Task: estimate the HSE06 on r2SCAN geometries result for a Ga atom (bonded to 5 O at 1.86 to 2.18 Å) in amorphous InGaZnO4 cooled from the melt at 270 K/ps (undefected host, quenched structure no. 7) (remark: such values missed their lab check; a learned potential made the glass).
Answer: nuclear quadrupole coupling constant C_Q of ⁷¹Ga -16.7 MHz